First-principles data

## TlSbS2 (P2_1/m)
HSE06 results
net magnetization: 0.00 Bohr magnetons per atom

## KBa2In3Br8 (P1)
r²SCAN+rVV10 results
net magnetization: 0.00 Bohr magnetons per atom

## Hg3Cl2 (C2/m)
r²SCAN+rVV10 results
net magnetization: 0.00 Bohr magnetons per atom

## CaNiAsH (P3m1)
r²SCAN results
net magnetization: 0.00 Bohr magnetons per atom

## Mg2SnSb2 (P-3m1)
r²SCAN+rVV10 results
net magnetization: 0.00 Bohr magnetons per atom

## Sc2WO6 (Pbcn)
r²SCAN results
net magnetization: 0.00 Bohr magnetons per atom

## K4TeSe2 (R-3m)
r²SCAN+rVV10 results
net magnetization: 0.00 Bohr magnetons per atom

## Ir4Zn3Ge (Im-3m)
r²SCAN results
net magnetization: 0.00 Bohr magnetons per atom

## ScNiP (P-62m)
r²SCAN results
net magnetization: 0.00 Bohr magnetons per atom

## YO(IO3) (Pca21)
r²SCAN results
net magnetization: 0.00 Bohr magnetons per atom

## WP (I4_1md)
PBEsol results
net magnetization: 0.00 Bohr magnetons per atom

## CeIr2Al (R-3m)
r²SCAN results
remark: the magnetic order is undecided
net magnetization: 0.13 Bohr magnetons per atom

## RaTa2N4 (Amm2)
r²SCAN results
net magnetization: 0.00 Bohr magnetons per atom

## MgZn(OH)4 (P-3m1)
rev-vdW-DF2 results
net magnetization: 0.00 Bohr magnetons per atom

## SrCa2PN (Cc)
PBEsol results
net magnetization: 0.00 Bohr magnetons per atom

## VO (Pmmn)
r²SCAN+rVV10 results
net magnetization: 0.00 Bohr magnetons per atom

## Li2Br3O2(ClO2) (P1)
r²SCAN+rVV10 results
net magnetization: 0.00 Bohr magnetons per atom

## Sc3In3SnSe7 (R3)
r²SCAN+rVV10 results
net magnetization: 0.00 Bohr magnetons per atom

## Mg2IrSi (P6_3/mmc)
r²SCAN results
net magnetization: 0.00 Bohr magnetons per atom

## K2Tl2SiTe4 (C2/c)
r²SCAN+rVV10 results
net magnetization: 0.00 Bohr magnetons per atom

## PbBrCl (Pmn2_1)
r²SCAN results
net magnetization: 0.00 Bohr magnetons per atom

## BiO2 (C2/c)
r²SCAN results
net magnetization: 0.00 Bohr magnetons per atom

## MoAl (P4/mmm)
r²SCAN results
net magnetization: 0.00 Bohr magnetons per atom

## Sr3TiBi5 (P6_3/mcm)
r²SCAN+rVV10 results
remark: the magnetic order is undecided
net magnetization: 0.00 Bohr magnetons per atom